| compound | space group | functional | Re εr at 633 nm wavelength | ε″(633 nm) |
|---|---|---|---|---|
| orthorhombic HfZr2NiCu2Al3 | Amm2 | r2SCAN | 0.85 | 22 |
| orthorhombic Ca2AgGa3 | Fmmm | r2SCAN | -4.6 | 17 |